Simulation summary

crystal; symmetry; system; method; result
ZrTaCoSi2; F222, no. 22; -; HSE06; magnetic moment per atom 0.45 μB per atom
Mg2Cd2HgSeTe4; Cm, no. 8; -3% biaxial strain in the (010) plane, other dimensions held; SCAN+rVV10; "total energy per atom referenced to zero strain 20.43 meV/atom; average in-plane normal stress (+ tensile, − compressive) -3.379 GPa"
LaWN3; P21/m; on the lattice of YWN3; PBEsol; lowest Γ-point phonon frequency excluding acoustic modes (imaginary reported as negative) 81.16 cm^-1
LaYSe3; Fdd2, no. 43; -; r2SCAN; effective mass of electrons 0.55 m0